Simulation summary

PBEsol on HSE06 geometries predicts that a defect pair of substitutional Pt and substitutional N (Pt(Si)–N(Si)) in diamond cubic Si (space group Fd-3m, #227) (charge 0, spin 1/2, about C1 symmetry, nucleus: Si with 4 Si at 2.35 to 2.37 Å, 5.96 Å from the atom with the most spin) (remark: this charge is never the stable one; the isotropic part lacks core polarization) has an isotropic ²⁹Si hyperfine coupling a of -25.3 MHz and an axial ²⁹Si hyperfine coupling b (A∥ = a + 2b) of -3.17 MHz.